Task: estimate the DD-PBE0 on HSE06 geometries result for a barium atom occupying a hafnium lattice site paired with a fluorine atom occupying an oxygen lattice site in monoclinic HfO2 (charge 0, spin 1/2, on the O site with 3 Hf at a mean 2.08 Å, about C1 symmetry, nucleus: Hf with 7 O at 2.00 to 2.76 Å, 2.76 Å from the atom with the most spin) (remark: this charge is never the stable one; the isotropic part lacks core polarization).
Answer: Hf-177 isotropic HFCC -14.7 MHz and dipolar ¹⁷⁷Hf hyperfine coupling constant T (A∥ = a_iso + 2T) 0.32 MHz

Q: What does LAK on r²SCAN geometries give for a Zn atom (bonded to 4 O; to 3 O without the defect; 2.55 Å from the defect) at interstitial H (charge -1; as a hydroxyl; nearest metals Zn at 2.4 Å, Zn at 2.4 Å, Zn at 2.5 Å, Zn at 2.6 Å and Ga at 2.7 Å) in amorphous GaZnO_x (Ga/Zn = 1/1) (remark: such values missed their lab check; a learned potential made the glass; metals trap two of the electrons; includes a lasting rearrangement of the glass)?
A: The ⁶⁷Zn C_Q is -27.6 MHz.

Q: What does DD-PBE0 on HSE06 geometries give for germanium on a lattice site paired with sulfur on a lattice site in diamond (C) (charge -1, spin 1/2, about Cs symmetry, nucleus: C with 4 C at 1.51 to 1.55 Å, 5.3 Å from the atom with the most spin, mean of 2 alike)?
A: The isotropic ¹³C hyperfine coupling constant is 19.0 MHz, the dipolar part of the ¹³C hyperfine interaction, (A∥ − A_iso)/2 is 1.01 MHz and the atomic spin population (Voronoi partitioning) is 0.011 electrons.

Q: What does r²SCAN ΔSCF on HSE06 geometries give for an O atom (bonded to 3 Si at 1.84 to 1.86 Å; 0.3 Å from the defect's centre; 2.5 Å into the 4H-SiC from the interface) at a C vacancy (charge +2; 2.2 Å into the 4H-SiC from the interface) in a stack of SiO2 on 4H-SiC(11-20) (remark: atoms' shifts narrowly missed their lab check; one small model of the interface; atoms move off their sites; includes this model's interface dipole)?
A: The EB − ⟨EB⟩ for O 1s (average taken inside the amorphous SiO2 without the defect) is 1.67 eV.

Task: estimate the HISS result for an O-vacancy defect close to the HfO2-on-InP(001) interface (InP termination: In) (2.1 Å into the amorphous HfO2 from interface 1, the upper cation-terminated (001) face of InP against HfO2, at a site bonded to 3 Hf) (remark: one site in one model; shallow levels aren't counted; includes a wider rearrangement of the stack; a lower structure may be missing).
Answer: q (E_VBM ≤ EF ≤ E_CBM, InP) 2 e

Task: estimate the transition-state theory with Eckart tunneling on CCSD(T)//ωB97X-D3(BJ) result for the gas-phase silylation MoO2I2 + SiH2Cl2 → MoO2(SiHCl2)I + HI (remark: not checked against measurements; its basis overbinds saddles with such heavy atoms, so the barrier is probably too low).
Answer: log10 of the high-pressure-limit rate constant (cm³ molecule⁻¹ s⁻¹) at 100 °C -37.1, log10 of the high-pressure-limit rate constant (cm³ molecule⁻¹ s⁻¹) at 200 °C -32.4, log10 of the high-pressure-limit rate constant (cm³ molecule⁻¹ s⁻¹) at 300 °C -29.3 and log10 of the high-pressure-limit rate constant (cm³ molecule⁻¹ s⁻¹) at 400 °C -27.1

Task: estimate the PBEsol result for the band of the rock of CH3 bonded to C (mixed with the symmetric N-C stretch of CH bonded to two C and N; the 5th highest in wavenumber of 8 such; one mode per cell) at the reacting site after the step SiH3(NiPr2) → SiH3* + NiPr2* on bare Mo(110) (1.1 nm² cell) (remark: not checked against measurements; the product may have lower forms).
Answer: infrared band strength per cell for out-of-plane polarisation 1.1 km/mol

Q: What does r²SCAN with a full core hole give for an O atom (neighbours Zn at 1.89 Å (which has 4 O), Zn at 1.96 Å (4 O), Zn at 1.99 Å (4 O), Zn at 2.00 Å (4 O)) in amorphous Ga-Zn oxide (Ga:Zn = 1:5) (defect-free, quenched sample 1, 1 eV broadening, energy scale calibrated to ZnO's measured peak) (remark: not checked against measurements; a learned potential made the glass)?
A: The O K-edge XANES peak height (absolute cross section, peak 1 of 2) is 1.25 Mb and the peak absorption cross section at the oxygen K edge (2nd peak out of 2) is 0.48 Mb.